Calculated properties

| Compound | Symmetry | Theory | Remark | ΔE_mix vs. I4/mmm W3S2 and I4/mmm W3Se2 [meV/atom] |
|---|---|---|---|---|
| ordered W3Se1.5S0.5 | Amm2, no. 38 | r2SCAN+rVV10 | doubtful: the cell and its end members may not have kept one structure | 34.06 |